Calculated properties

formula	system	theory	remark	result
amorphous HfO2 with 6.7 OH/nm²	reaction [C6H6N]* + ZrCl4 → Cl* + [C6H6N]ZrCl3 at a full inhibitor layer of aniline (bound by aniline + OH* → C6H6N* + H2O; 4.2 per nm²), less one molecule per cell,, 1.19 nm² cell, gas at 10 Pa	transition-state theory on HSE06-D3(BJ)//r²SCAN+rVV10	not checked against measurements; from a constrained structure, not a true saddle; one patch of a glass that a learned potential made; the constraint may raise the top; the products lie above the transition state; with estimated vibrations	log10 of the forward rate constant from the adsorbed state (s⁻¹) at 250 °C -2.7
bare W(110) surface	reaction MoF6 → MoF5* + F* at a full inhibitor layer of butylphosphonic acid (bound by BuPO3H2 → PC4H10O3* + ½ H2; 5.4 per nm²), 1.48 nm² cell, gas at 10 Pa	transition-state theory on rev-vdW-DF2//r²SCAN+rVV10	not checked against measurements; each molecule is taken to wait as the bound ion; from a constrained structure, not a true saddle; the adsorbed precursor is ionized, so this holds only at about one per cell; the inhibitors move aside, over an unknown barrier; the top may be a constrained point on the way into the layer; with estimated vibrations	log10 of the forward rate constant from the adsorbed state (s⁻¹) at 400 °C -4.1
bare Cu(111) surface	reaction TiBr4 → TiBr3* + Br* at a full inhibitor layer of aniline (bound by aniline → C6H6N* + ½ H2; 5.4 per nm²), less one molecule per cell,, 1.48 nm² cell, gas at 10 Pa	transition-state theory on optB88-vdW//r²SCAN+rVV10	not checked against measurements; an inhibitor lifts off the surface, over an unknown barrier; from a constrained structure, not a true saddle; includes a rearrangement of the surface; the inhibitors move aside, over an unknown barrier; the top may be a constrained point on the way into the layer; with estimated vibrations	log10 of the forward rate constant from the adsorbed state (s⁻¹) at 400 °C 4.5
amorphous SiO2 with 4.1 OH per nm²	reaction O-H* + CoCp(CO)2 → O-Co(CO)2* + CpH (CoCp(CO)2 = dicarbonyl(cyclopentadienyl)cobalt) at a full inhibitor layer of (dimethylamino)trimethylsilane (bound by SiMe3(NMe2) + H* → SiC3H9* + C2H7N; 2.8 per nm²), less one molecule per cell,, 1.45 nm² cell, gas at 10 Pa	transition-state theory on optB88-vdW//r²SCAN+rVV10	not checked against measurements; one patch of a glass that a learned potential made; the slab has a lower form; with estimated vibrations	log10 of the forward rate constant from the adsorbed state (s⁻¹) at 250 °C -7.3
bare Ru(0001) surface	reaction Hf(NMe2)4 → Hf(NMe2)3* + NMe2* (Hf(NMe2)4 = tetrakis(dimethylamido)hafnium) at a full inhibitor layer of 1-hexene (bound by BuCHCH2 → C6H11* + ½ H2; 4.4 per nm²), less one molecule per cell,, 1.57 nm² cell, gas at 10 Pa	transition-state theory on rev-vdW-DF2//r²SCAN+rVV10	not checked against measurements; a structure isn't fully relaxed; from a constrained structure, not a true saddle; the inhibitors move aside, over an unknown barrier; with estimated vibrations	log10 of the forward rate constant from the adsorbed state (s⁻¹) at 250 °C -16.8
TiN(100) (clean surface)	reaction [C2H5S]* + MoCl5 → Cl* + [C2H5S]MoCl4* at a full inhibitor layer of diethyl disulfide (bound by Et2S2 → 2 C2H5S*; 2.8 per nm²), 1.78 nm² cell, gas at 10 Pa	transition-state theory on optB88-vdW//r²SCAN+rVV10	not checked against measurements; from a constrained structure, not a true saddle; its electronic state is in doubt; the adsorbed precursor is ionized, so this holds only at about one per cell; the top may be a constrained point on the way into the layer; with estimated vibrations	log10 of the forward rate constant from the adsorbed state (s⁻¹) at 400 °C 6.5